crystal, functional, remark, result
"P-6m2 NbN(10-10) on P-3m1 CaMg2As2(10-11), fit 2", r2SCAN+rVV10 with HSE06 band edges, this method failed a lab check: a barrier's change between two metals on one substrate, ΦBn 1.79 eV; ΦBp 0.0532 eV
I41/a ZrGeO4(001) on F-43m YPtSb(100), r2SCAN+rVV10, -, interface separation energy 1.05 J m⁻²; d_min (film–substrate) 2.09 Å; interfacial dipole shift 0.522 eV
cubic Ge(111) with a hexagonal CaAgP(10-10) overlayer, r2SCAN+rVV10 with HSE06 band edges, -, valence band offset Ev(CaAgP) − Ev(Ge) 0.143 eV; conduction band offset Ec(CaAgP) − Ec(Ge) -0.386 eV
cubic spinel zinc indate, "an optimally tuned hybrid (PBE-based, with a spin-orbit correction)", -, calculated difference between the minimum direct gap and the fundamental gap with the optimally tuned hybrid functional 0.02 eV
monolayer PtSe2 stacked on monolayer MoTeS, r2SCAN+rVV10 with HSE06 band edges, this method failed a lab check: barrier for holes, valence band offset Ev(MoTeS) − Ev(PtSe2) -0.337 eV
Rh2Si on SiGe(001), r2SCAN with HSE06 band edges, -, ΦBn 0.784 eV; ΦBp 0.250 eV
monolayer CH stacked on monolayer HgI2, r2SCAN+rVV10 with HSE06 band edges, this method failed a lab check: barrier for holes, valence band offset Ev(HgI2) − Ev(CH) -1.09 eV
Fm-3m Al(111) on Fd-3m Gd2Sn2O7(110), r2SCAN+rVV10 with HSE06 band edges, this method failed a lab check: a barrier's change between two metals on one substrate; 4f levels left out, ΦBn 2.15 eV; ΦBp 2.40 eV
rhombohedral CuGaO2(01-12)/tetragonal InGaAs2(001) [zincblende (100)] interface, r2SCAN+rVV10, -, interface separation energy 0.801 J m⁻²; d_min (film–substrate) 1.97 Å; interfacial dipole shift -0.270 eV
tetragonal TiAl3(001)/tetragonal SnO(001) interface, r2SCAN+rVV10, this method failed a lab check: work of separation, interface separation energy 1.63 J m⁻²
cubic LaSb(100)/hexagonal WSe2(0001) interface, r2SCAN+rVV10, -, d_min (film–substrate) 3.38 Å; interfacial dipole shift -0.0728 eV
trigonal Sb2Te(0001)/hexagonal WSe2(0001) interface, r2SCAN+rVV10, this method failed a lab check: work of separation, interface separation energy 0.276 J m⁻²
"tetragonal InGaAs2(100) [zincblende (110)]/orthorhombic ScAlN2(110) [wurtzite (10-10)] interface, lattice match 3", r2SCAN+rVV10, -, interface separation energy 1.16 J m⁻²; d_min (film–substrate) 2.19 Å; interfacial dipole shift 1.62 eV
Fm-3m SnF3(110) on P41212 SiO2(100), r2SCAN+rVV10 with HSE06 band edges, -, valence band offset Ev(SnF3) − Ev(SiO2) 1.56 eV; conduction band offset Ec(SnF3) − Ec(SiO2) -2.03 eV
orthorhombic ThS2(100) contacted by cubic TiN(100), r2SCAN+rVV10 with HSE06 band edges, this method failed a lab check: a barrier's change between two metals on one substrate, ΦBn -0.197 eV; ΦBp 1.84 eV
P21212 Pd7Se4(100) on P4/mmm CoPt(001), r2SCAN+rVV10, -, interface separation energy 3.07 J m⁻²; d_min (film–substrate) 2.30 Å; Φ(Pd7Se4) − Φ(CoPt) 0.592 eV